formula; space group; functional; result
Pd8SnBi2; C2/m; r2SCAN; calculated band gap 0.0 eV
Rb2SiCl6; Fm-3m; r2SCAN+rVV10; "electrons per atom (filled shells, Rb 4p) 6.0; band centre from the valence band top (filled shells, Rb 4p) -8.54 eV; electrons per atom (filled shells, Si 3p) 2.0; electrons per atom (filled shells, Cl 3p) 5.5; band centre from the valence band top (filled shells, Cl 3p) -1.68 eV"